Calculated properties

Calculations on the (010) surface of Zr2NiCu [P21/m] (8.3 Å film) with hybrid DFT (HSE06) yield a work function of 3.79 eV. With DFT (r2SCAN), we obtain for the (110) surface of Co3Pt5 [P4/mmm] (5.7 Å film) (remark: doubtful: it includes the strain energy of another functional's geometry) a surface energy γ of 2.18 J m⁻². Calculations on ordered Sc₂Te₁.₅Se₁.₅ [C2] with SevenNet-l3i5+D3(BJ) (machine-learned potential) yield a Voigt–Reuss–Hill shear modulus of 20.68 GPa, an E_VRH of 55.50 GPa, a highest zone-center phonon frequency of the computed cell of 278.5 cm^-1, a ΔH_mix relative to Sc₂Te₃ (R3̄c) and Sc₂Se₃ (R3̄c) of 15.89 meV atom⁻¹, an isotropic Poisson ratio (VRH) of 0.342 and a polycrystalline longitudinal sound velocity of 4.128 km s⁻¹. With HISS, we obtain for a sheet of VSe2 [R3m] (3 layers) (remark: doubtful) an ionization potential (IP) of 6.45 eV.